According to r2SCAN+rVV10, tetragonal Zr3GeO8 (103) on hexagonal Co (10-11) (remark: this method missed its lab check) has a bulk static εr of the film material along the surface normal of 19.2 and a bulk ε∞,zz of the film material (z along the film normal) of 4.68.

According to r2SCAN+rVV10, tetragonal LaOCl (001) on hexagonal WC (10-10) (remark: this method missed its lab check) has a bulk static εr of the film material along the surface normal of 10.5 and a bulk ε∞,zz of the film material (z along the film normal) of 3.95.

At the r2SCAN+rVV10 level, orthorhombic YF3 (111) on bcc Nb (110) (remark: this method missed its lab check) shows a bulk static εr of the film material along the surface normal of 11.2 and a bulk ε∞,zz of the film material (z along the film normal) of 2.57.

According to r2SCAN+rVV10, cubic La2O3 (110) on cubic Ir (100) (remark: this method missed its lab check) has a bulk static εr of the film material along the surface normal of 16.6 and a bulk ε∞,zz of the film material (z along the film normal) of 4.03.

At the r2SCAN+rVV10 level, cubic HfO2 (110) (distorted by relaxation) on cubic TiN (100) (remark: this method missed its lab check) shows a bulk static εr of the film material along the surface normal of 31.9 and a bulk ε∞,zz of the film material (z along the film normal) of 4.93.

At the r2SCAN+rVV10 level, cubic HfO2 (110) (distorted by relaxation) on cubic Fe (110) (remark: this method missed its lab check) shows a bulk static εr of the film material along the surface normal of 31.9 and a bulk ε∞,zz of the film material (z along the film normal) of 4.93.

At the r2SCAN+rVV10 level, orthorhombic PbZrO3 (001) (distorted by relaxation) on cubic VN (100) (remark: this method missed its lab check) shows a bulk static εr of the film material along the surface normal of 89.1 and a bulk ε∞,zz of the film material (z along the film normal) of 5.72.

At the r2SCAN+rVV10 level, Fd-3m La2Zr2O7(110) on Fm-3m Al(110) (remark: this method missed its lab check) shows a bulk static εr of the film material along the surface normal of 28.1 and a bulk ε∞,zz of the film material (z along the film normal) of 4.48.

According to r2SCAN+rVV10, Fm-3m CaF2(111) on phosphorene (remark: this method missed its lab check) has a bulk static εr of the film material along the surface normal of 7.05 and a bulk ε∞,zz of the film material (z along the film normal) of 2.20.

At the r2SCAN+rVV10 level, P63mc BeO(11-20) on Fm-3m TaC(100) (remark: this method missed its lab check) shows a bulk static εr of the film material along the surface normal of 6.71 and a bulk ε∞,zz of the film material (z along the film normal) of 2.95.

At the r2SCAN+rVV10 level, I-42d SiO2(001), distorted by relaxation, on Im-3m Ta(100) (remark: this method missed its lab check) shows a bulk static εr of the film material along the surface normal of 4.02 and a bulk ε∞,zz of the film material (z along the film normal) of 2.21.

According to r2SCAN+rVV10, tetragonal Zr3GeO8 (001) on tetragonal MoO2 (001) (remark: this method missed its lab check) has a bulk static εr of the film material along the surface normal of 15.7 and a bulk ε∞,zz of the film material (z along the film normal) of 4.56.

According to r2SCAN+rVV10, orthorhombic Si2N2O (010) on hexagonal Ti (10-10) (remark: this method missed its lab check) has a bulk static εr of the film material along the surface normal of 6.12 and a bulk ε∞,zz of the film material (z along the film normal) of 3.27.

According to r2SCAN+rVV10, tetragonal LaOBr (001) on hexagonal WC (10-10) (remark: this method missed its lab check) has a bulk static εr of the film material along the surface normal of 11.1 and a bulk ε∞,zz of the film material (z along the film normal) of 4.27.

At the r2SCAN+rVV10 level, R-3c Al2O3(0001) on P63/mmc Ru(0001) (remark: this method missed its lab check) shows a bulk static εr of the film material along the surface normal of 11.2 and a bulk ε∞,zz of the film material (z along the film normal) of 3.08.

At the r2SCAN+rVV10 level, Pnma CaZrO3(010) on Fm-3m NiSi2(110) (remark: this method missed its lab check) shows a bulk static εr of the film material along the surface normal of 49.4 and a bulk ε∞,zz of the film material (z along the film normal) of 4.23.